Computed values

Calculations on iron disilicide (FeSi2) (P4_2/mnm) with PET-OMat-S (machine-learned potential) yield an elastic constant C44 of 62.56 GPa and a Hill-averaged Poisson ratio of 0.310.